When MgNi2B2 (I4/mmm, no. 139) is calculated with LDA, the N(E) within ~0.2 eV of EF is 0.530 states/eV per atom.